DFT results

dissociation of adsorbed AlFI into AlI* and F* on Al-terminated Ni2Al3(10-11) | optB88-vdW//rev-vdW-DF2 (remark: this method puts whole depositions too far uphill) | ΔE of reaction with adsorbates at infinite separation: -0.27 eV
Na at the coincidence interface of Cu(111) with bcc Ta(110), one solute atom per 0.78 nm², matched at 14:10 surface cells, rotated by 10.2°, Ta strained by 3.1% and -2.7% | r²SCAN (remark: not checked against measurements; an idealized interface, with no sites tried inside the Ta; the conductor would break within itself first) | E_seg,FS (solute, bulk Cu substitutional site to Cu fracture surface, negative if bound): -2.61 eV
amorphous In-Ga oxide (In:Ga = 3:1), O atom (neighbours Ga at 1.82 Å (which has 4 O), In at 2.23 Å (5 O), In at 2.24 Å (5 O)), defect-free, quenched sample 3, 1 eV broadening, energy scale calibrated to ZnO's measured peak | LAK with a full core hole on r²SCAN geometries (remark: such values missed their lab check; a learned potential made the glass) | E_onset (O K-edge, σ = 0.25 Mb): 531.53 eV | centroid energy of the O K-edge absorption spectrum between 528 and 548 eV: 538.03 eV | X-ray absorption peak energy E_p (O K edge, 1st of 3 peaks): 533.9 eV | O K-edge absorption peak energy (2nd of 3 peaks): 536.8 eV | O K-edge XAS peak energy E_peak (3rd of 3): 542.4 eV
Hf (space group No. 194), migration of the chlorine interstitial | PBEsol on rescaled r²SCAN geometries (remark: not checked against measurements) | migration barrier for 3D diffusion without ZPE correction: 2.07 eV | ZPE-corrected 3D migration barrier (ZPE from r2SCAN): 2.05 eV